First-principles data

- wolframite-type InVO4, +2% biaxial strain in (100), no Poisson relaxation: r2SCAN CBM effective mass 2.06 m₀
- La4Os4AlGa (space group C2, #5): HSEsol DOS within ~0.2 eV of EF 0.600 states/eV per atom
- Ta2Nb2MoP5 (space group P-6m2, #187), P-6m2-ordered, unlike-pair fraction 7%: MS1 DOS within ~0.4 eV of EF 0.288 states/eV per atom
- Pt2S2SeTe (space group P1), P1 order with 58% unlike pairs: rev-vdW-DF2 calculated energy band gap 0.00 eV
- CaTiPb2O6 (space group F-43m): PBEsol average volume per atom 13.2 Å³/atom
- LaZnIn (space group P63mc): r2SCAN DOS within ~0.2 eV of EF 0.130 states/eV per atom
- BaBi2Al2O7 (space group R32, #155): MACE-MPA-0 (machine-learned potential) ΔEf -2.38 eV atom⁻¹
- Sr2Ca3Ni2 (space group C2/m, #12): PET-OMat-S (machine-learned potential) (remark: without LO-TO splitting) highest Γ-point phonon frequency 190 cm^-1
- IrPtGe2Si2 (space group R-3m, #166), under biaxial strain of +2.4% in the (0001) plane: PBEsol calculated energy band gap 0.00 eV
- CdSnSeTe (space group P6_3mc, #186): GLLB-SC hole effective mass mh* harmonically averaged over directions 0.314 m₀
- MnGeN2 (space group P6_3/mmc, #194): PBEsol elastic stiffness coefficient c13 126.0 GPa, elastic stiffness coefficient c33 515.9 GPa, elastic stiffness coefficient c44 99.42 GPa, largest on-site spin moment 2.193 Bohr magnetons, Poisson's ratio νH in the Hill approximation 0.257, longitudinal acoustic velocity (polycrystalline average) 7.114 km s⁻¹ [experiment: MnGeN2 (phase not stated): ordered moment = 4.8 μB (for Mn, 4.2 K)]
- La4RuAg3 (space group Pmm2, #25): r2SCAN average volume per atom 27.5 Å³/atom